Computed values

Compound  Symmetry  Case  Theory  Result  experiment
CrZr6Br12  R-3  -  r²SCAN  calculated least direct gap 1.27 eV  -
wurtzite beryllium sulphide  -  -  r²SCAN  density 2.36 g/cm³; energy above competing phases 8 meV/atom; cohesive energy 4.59 eV/atom  BeS (F-43m): cohesive energy 199.7 kcal/mol; BeS (ZnS type, F-43m): density 2.36 g/cm³
rhombohedral Cs2TiW3O12  R3m  -  r²SCAN  density 6.47 g/cm³; energy above competing phases -9 meV/atom; cohesive energy 6.12 eV/atom  -
monoclinic KBa5BiZn3Ge5O21  P2  -  r²SCAN  density 5.09 g/cm³; energy above competing phases 44 meV/atom; cohesive energy 4.85 eV/atom  -
Sr7BeTa32O88  P1  -  HSE06  calculated band gap 5.0 eV  -
monoclinic Hf5N6  C2/m  -  r²SCAN  energy of formation -1.9 eV per atom  -
monoclinic PbGaF7  C2/m  -  r2SCAN+rVV10  energy of formation -2.5 eV per atom  -
orthorhombic Hf4NbC4N  Imm2  -  r²SCAN  shear modulus 204 GPa; Young's modulus 488 GPa  -
MoO3  P212121  -  HSE06  calculated band gap 3.1 eV  MoO3 (Pnma): optical gap 3.05 eV
(100) cubic CoCu12 surface  Im-3  -  PBEsol  surface energy 1.8 J/m²  -
tetragonal Na14Li  I4/m  -  r²SCAN  net moment 0.0 μB per atom  -
ZnInSnN3  Pnnm  -  HSE06  calculated band gap 1.0 eV  -
Cu6Sn2SiS9  C2  -  HSE06  calculated band gap 1.0 eV  -
monoclinic LaAl3O6  C2/c  -  HSE06  calculated least direct gap 5.82 eV  -
orthorhombic CaBiZnO2(AsO4)  Pnma  (101) slab  r²SCAN  surface energy 0.8 J/m²  -
(0001) hexagonal Pb2Sc5Zr2N6 surface  P6_3/mmc  -  r2SCAN+rVV10  surface energy 0.4 J/m²  -